Calculated properties

formula, symmetry, method, B (hydrostatic compression) [GPa]
MgZn2GaN3, R3m, "r2SCAN, under hydrostatic pressure", 151
TiCrB3, "Cmcm, No. 63", "r2SCAN, under hydrostatic pressure", 201
KNiO2, "C2/m, No. 12", "r2SCAN, under hydrostatic pressure", 28
Co6RhPt, "Fm-3m, No. 225", "r2SCAN, under hydrostatic pressure", 210